Calculated properties

Crystal	Space group	Case	Method	Energy given off on taking up O2 [eV per molecule]	Mass that the first step takes up as O2 [%]
Sb4O4BrF3	Pc, No. 7	species: O2	r²SCAN+rVV10	3.91	1.4
LiAl3Si6	Pmma	species: O2	r2SCAN meta-GGA	11.13	25.0